Calculated properties

Task: estimate the HSE06 hybrid DFT result for the neutral Ni(Al) defect in cubic UNi4Al [F-43m] (24-atom cell, chemical potentials of the pure elements) (remark: doubtful: it includes the strain energy of another functional's geometry).
Answer: formation energy 0.29 eV

Q: What does GGA-PBEsol give for a neutral P-on-Pt antisite in SrLaPt2P2 [P63/mmc] (36-atom cell, from the pure elements)?
A: The formation energy is 1.24 eV.

Q: What does PET-OMat-S (machine-learned potential) give for a neutral Ni vacancy (site 1 of 2) in PtNi2Ga [I-4m2] (32-atom cell, from the pure elements)?
A: The formation energy is 0.94 eV.

Q: What does r2SCAN+D4 give for the neutral V(Ca) defect (3-fold site) in monoclinic Ca2BN [C2/m] (24-atom cell, chemical potentials of the pure elements) (remark: doubtful: it includes the strain energy of another functional's geometry)?
A: The formation energy is 2.53 eV.

Q: What does r2SCAN meta-GGA give for a neutral Ni vacancy in LaScNiP2 [P63mc] (30-atom cell, from the pure elements)?
A: The formation energy is 1.03 eV.

Task: estimate the GGA-PBEsol result for the neutral Rh(i) defect in tetragonal Ca2RhPd3Ge4 [P-4m2] (40-atom cell, chemical potentials of the pure elements).
Answer: formation energy 1.21 eV

Task: estimate the DFT-LDA result for the neutral Ag(Mg) defect in monoclinic CsMgAgSe2 [C2/m] (30-atom cell, chemical potentials of the pure elements).
Answer: formation energy 3.04 eV

Task: estimate the r2SCAN+D4 result for the neutral V(As) defect (next to 6 Ca and 3 Cu) in trigonal CaCuAs [P31m] (27-atom cell, chemical potentials of the pure elements).
Answer: formation energy 3.93 eV

Q: What does SevenNet-l3i5 (machine-learned potential) give for a neutral Sn-on-Ge antisite in GeSi3C3Sn [Pm] (32-atom cell, from the pure elements)?
A: The formation energy is 1.20 eV.

Q: What does MACE-MPA-0 (machine-learned potential) give for a neutral Sc interstitial in MgY3Sc3Se8 [R-3m] (30-atom cell, from the pure elements)?
A: The formation energy is -0.27 eV.

Task: estimate the PET-OMat-S (machine-learned potential) result for the neutral Y(In) defect (site 2 of 3) in monoclinic YSc4In3N8 [Pm] (32-atom cell, chemical potentials of the pure elements).
Answer: formation energy -4.15 eV

Task: estimate the r2SCAN meta-GGA result for the neutral V(Hf) defect (next to 12 Al, 1 Hf and 3 W) in monoclinic Hf3WAl8 [Cm] (36-atom cell, chemical potentials of the pure elements).
Answer: formation energy 2.63 eV

Q: What does r2SCAN meta-GGA give for the neutral Al(Zr) defect (14-fold site) in hexagonal Zr6FeAl2 [P-62m] (27-atom cell, chemical potentials of the pure elements) (remark: doubtful: it includes the strain energy of another functional's geometry)?
A: The formation energy is -0.50 eV.

Q: What does PET-OMat-S (machine-learned potential) give for the neutral V(Cr) defect in tetragonal HfCrPt6 [P4/mmm] (32-atom cell, chemical potentials of the pure elements)?
A: The formation energy is 1.23 eV.

Q: What does GGA-PBEsol give for the neutral V(Te) defect (site 6 of 7) in rhombohedral Cd7ZnSeTe7 [R3m] (48-atom cell, chemical potentials of the pure elements)?
A: The formation energy is 2.46 eV.

Task: estimate the PBEsol+D3(BJ) result for the neutral V(Si) defect (next to 4 Si) in trigonal Si3C [P-3m1] (Si-rich limit, 32-atom supercell) (remark: doubtful: it includes the strain energy of another functional's geometry).
Answer: formation energy 0.60 eV

Task: estimate the r2SCAN meta-GGA result for a neutral In-on-Tl antisite (site 2 of 2) in Tl3In2I5 [C2/m] (30-atom cell, from the pure elements).
Answer: formation energy 0.50 eV

Task: estimate the MACE-MPA-0 (machine-learned potential) result for the neutral Zn(Be) defect (site 1 of 2) in monoclinic Be2ZnTe3 [Cc] (36-atom cell, chemical potentials of the pure elements).
Answer: formation energy -0.09 eV

Task: estimate the HSE06 hybrid DFT result for the neutral V(Ba) defect in cubic BaSrZnWO6 [F-43m] (40-atom cell, chemical potentials of the pure elements) (remark: doubtful: it includes the strain energy of another functional's geometry).
Answer: formation energy 10.86 eV

Task: estimate the r2SCAN+rVV10 result for the neutral Rh(Sc) defect in cubic ScRhNiZn [F-43m] (32-atom cell, chemical potentials of the pure elements).
Answer: formation energy 2.16 eV

Q: What does r2SCAN meta-GGA give for a neutral Ru vacancy (14-fold site) in Ru3Ir2Cu2Al3 [P-1] (30-atom cell, from the pure elements)?
A: The formation energy is 1.10 eV.

Task: estimate the TPSS result for the neutral Ge(i) defect in rhombohedral Ge3Si4 [R-3m] (Si-rich limit, 42-atom supercell) (remark: doubtful: it includes the strain energy of another functional's geometry).
Answer: formation energy 3.40 eV

Q: What does DFT-LDA give for the neutral O(i) defect in monoclinic GaB2P3 [Cm] (24-atom cell, chemical potentials of the pure elements) (remark: doubtful: it includes the strain energy of another functional's geometry)?
A: The formation energy is -2.45 eV.

Q: What does r2SCAN meta-GGA give for a neutral Se-on-Pb antisite (site 2 of 2) in Pb3SSe2 [C2/c] (36-atom cell, from the pure elements)?
A: The formation energy is 2.44 eV.